Calculated properties

According to r2SCAN+rVV10, ThPbK2Te4 (space group P2/m, monoclinic) has a ΔE(VB1–VB2) of 0.19 eV. At the DFT (r2SCAN) level, L12 Pt3Ti shows an electron occupation of the 3d subshell per titanium atom of 2.7, a band center ε_3d − E_F of occupied Ti states of -3.53 eV, an electron occupation of the 5d subshell per platinum atom of 8.9 and a band center ε_5d − E_F of occupied Pt states of -4.20 eV. At the DFT (r2SCAN) level, GaNiYGe2 (space group Cmmm, orthorhombic) shows a volume of 18.0 Å³/atom. At the r2SCAN+rVV10 level, KRb2At3 (space group P-3m1, trigonal) shows a Rb-site V_zz of -0.33 ×10²¹ V/m², a quadrupole asymmetry parameter for rubidium of 0.00, a magnitude of e²qQ/h at the Rb site of 1.05 MHz, a highest Rb NQR frequency of 0.526 MHz, a K-site V_zz of 0.23 ×10²¹ V/m² and a quadrupole asymmetry parameter for potassium of 0.00. At the DFT (r2SCAN) level, La2Ni3RhSb4 (space group P-4m2) shows an electron occupation of the 4d subshell per rhodium atom of 8.5, a band center ε_4d − E_F of occupied Rh states of -2.43 eV, an electron occupation of the 5s subshell per antimony atom of 1.6, a band center ε_5s − E_F of occupied Sb states of -10.04 eV, an electron occupation of the 5p subshell per antimony atom of 3.5 and a band center ε_5p − E_F of occupied Sb states of -3.76 eV. At the DFT (r2SCAN) level, CrMo3Ta4 (space group P4/mmm, tetragonal) shows an unscreened free-carrier plasma energy ħω_p of 6.71 eV, a minimum Drude plasma frequency over polarization directions of 5.72 eV, a lowest plasmon frequency of 14.97 eV, a LSPR quality factor −ε′/ε″ (λ = 633 nm) of 0.03, a fraction of incident sunlight absorbed by an opaque specimen of 35 % and a luminous transmittance T_lum for a 10 nm thin film of 24 %. According to DFT (r2SCAN), LaYCuGa (space group F-43m) has a minimum lanthanum–copper bond distance d_min of 3.15 Å, a minimum yttrium–copper bond distance d_min of 3.15 Å and a minimum yttrium–gallium bond distance d_min of 3.15 Å. At the DFT (r2SCAN) level, BeTh2C2 (space group I4/mmm, tetragonal) shows a CIELAB lightness L* of 68, a CIE a* of 6, a b* value of 6 and a chroma in the CIE L*a*b* colour space of 9. According to hybrid DFT (HSE06), Rb2HgCdCl6 (space group I4/m) has a calculated direct gap E_g^dir of 2.33 eV, a calculated fundamental gap including spin–orbit effects of 2.30 eV and a calculated SOC-corrected minimum direct gap of 2.30 eV. According to r2SCAN + SOC, C15H17N3 (space group P-1, triclinic) has a hole-band spin splitting of 0.00 meV, a VB spin-splitting coefficient α of 0.00 eV Å, a spin splitting of the conduction band of 0.00 meV and a spin-splitting coefficient α for conduction electrons of 0.00 eV Å. According to DFT (r2SCAN), Al2InAg9 (space group P4/mmm, tetragonal) has an Ag 4d partial density of states at the Fermi level per eV per Ag atom of 0.051, an In 5s partial density of states at the Fermi level per eV per In atom of 0.095, an In 5p partial density of states at the Fermi level per eV per In atom of 0.57 and an Al 3p partial density of states at the Fermi level per eV per Al atom of 0.61. At the DFT (r2SCAN) level, GaBiAsO6 (space group P-31c, trigonal) shows a Bi-site V_zz of -9.14 ×10²¹ V/m², a quadrupole asymmetry parameter for bismuth of 0.00, a magnitude of e²qQ/h at the Bi site of 93.3 MHz, a highest Bi NQR frequency of 15.5 MHz, a Ga-site V_zz of 3.13 ×10²¹ V/m² and a quadrupole asymmetry parameter for gallium of 0.00. According to DFT (r2SCAN), Ti2CaN3 (space group Immm, orthorhombic) has a plasma energy ħω_p of 2.90 eV, a square root of the mean-square Fermi velocity of 3.05 ×10⁵ m/s, a ρλ of 20.8 ×10⁻¹⁶ Ω m², a ħω_p,min of 2.49 eV, a maximum Drude plasma frequency of 3.35 eV and a ρ × λ (best axis) of 18.0 ×10⁻¹⁶ Ω m². At the DFT (r2SCAN) level, MoNp2Na3N6 (space group C2/m, monoclinic) shows an E_f of -0.91 eV atom⁻¹. At the r2SCAN+rVV10 level, Ag5NaCl8 (space group I-4, tetragonal) shows a reflectivity for light of wavelength 450 nm of 6 %, a reflectivity for light of wavelength 550 nm of 7 %, a reflectivity for light of wavelength 633 nm of 4 % and a reflectivity for light of wavelength 650 nm of 5 %. At the r2SCAN+rVV10 level, C4H6NiS6 (space group P21/c) shows a m*_DOS (electrons) of 3.5 m_0, a 300 K effective density of conduction-band states N_C of 1.6e+20 cm⁻³, an energy difference between the first and second conduction bands of 0.00 eV, a hole effective mass m_p* of 2.7 m_0, a hole density-of-states effective mass of 3.5 m_0 and an effective density of states at the valence band edge at 300 K of 1.7e+20 cm⁻³. At the DFT (r2SCAN) level, SnGaCu6 (space group P-6m2, hexagonal) shows a second-order elastic constant C11 of 188 GPa, a second-order elastic constant C12 of 105 GPa, a second-order elastic constant C13 of 102 GPa, a second-order elastic constant C33 of 231 GPa and a second-order elastic constant C44 of 54.1 GPa. According to DFT (r2SCAN), Mg3Li12Si4 (space group I-43d, cubic) has an E_f of -0.24 eV atom⁻¹. According to DFT (r2SCAN), Ga6Ni6Y (space group Immm, orthorhombic) has an Y-site V_zz of -4.50 ×10²¹ V/m² and a quadrupole asymmetry parameter for yttrium of 0.06. At the DFT (r2SCAN) level, Au7Cu5Sr (space group Imm2, orthorhombic) shows an unscreened free-carrier plasma energy ħω_p of 4.99 eV, a minimum Drude plasma frequency over polarization directions of 4.41 eV, a LSPR quality factor −ε′/ε″ (λ = 633 nm) of 0.94, a fraction of incident sunlight absorbed by an opaque specimen of 28 %, a luminous transmittance T_lum for a 10 nm thin film of 36 % and a hyperbolic spectral bandwidth Δ(ħω) of 0.00 eV. At the DFT (r2SCAN) level, La6CoIrPt2 (space group R3) shows a K_0 of 57 GPa. According to r2SCAN+U, manganese(III) oxide (space group Pbca, orthorhombic) has a m_h* (∥ b) of 3.5 m_0, a hole effective mass along a of 4.0 m_0 and a hole effective mass along [001] of 4.5 m_0. According to DFT (r2SCAN), Al2PtLi (space group Fm-3m, cubic) has an optical dielectric constant (real part, 633 nm) of -5.4 and an absorptive part ε_2 of the complex permittivity for 633 nm light of 1.5. At the DFT (r2SCAN) level, Ga3CuLa4 (space group P4/mmm, tetragonal) shows an E_f of -0.48 eV atom⁻¹. At the r2SCAN+rVV10 level, MnK2P2S7 (space group P-1, triclinic) shows a mean Bader atomic volume of potassium of 21.6 Å3, a mean Bader atomic volume of manganese of 10.4 Å3, a mean Bader atomic volume of phosphorus of 10.4 Å3 and a mean Bader atomic volume of sulfur of 30.7 Å3. According to r2SCAN+rVV10 shifted to the HSE06 gap, C11H11Br2NO5 (space group P-1) has a RI (long-wavelength limit) of 1.74, an ε_inf of 3.03, a refractive index n (λ = 589 nm) of 1.78, a birefringence Δn at long wavelengths of 0.117, an optical birefringence at 589 nm of 0.122 and a constringence of 20. At the DFT (r2SCAN) level, LiLaAmSbO6 (space group P-1) shows a saturation magnetisation μ_0M_s of 0.55 T. At the DFT (r2SCAN) level, BiSO5H (space group P21/c, monoclinic) shows a magnitude of e²qQ/h at the H site of 0.263 MHz, a highest H NQR frequency of 0.200 MHz, a S-site V_zz of 2.09 ×10²¹ V/m², a quadrupole asymmetry parameter for sulfur of 0.26, a magnitude of e²qQ/h at the S site of 3.51 MHz and a highest S NQR frequency of 1.77 MHz. According to r2SCAN+U, PbV2O10P2 (space group P21/c, monoclinic) has a second-order elastic constant C44 of 45.8 GPa, a second-order elastic constant C55 of 24.0 GPa, a second-order elastic constant C66 of 34.0 GPa, a second-order elastic constant C15 of 6.1 GPa, a second-order elastic constant C25 of 2.3 GPa and a second-order elastic constant C35 of -1.8 GPa. At the DFT (r2SCAN) level, HfAgF5 (space group Immm, orthorhombic) shows an E_hull of 86 meV atom⁻¹, a cohesive energy of 5.13 eV atom⁻¹, a mass density of 5.11 g/cc and a formation energy per atom including spin-orbit coupling of -3.181 eV atom⁻¹. At the DFT (r2SCAN) level, GaMnGe (space group I4/mmm, tetragonal) shows a reflectance trough wavelength of 480 nm and a reflectance at the dip of 45 %. According to DFT (r2SCAN), Ir5W4V (space group P4/mmm, tetragonal) has a mean net atomic charge of V from Bader analysis of 1.19 e, a mean net atomic charge of W from Bader analysis of 0.91 e and a mean net atomic charge of Ir from Bader analysis of -0.97 e.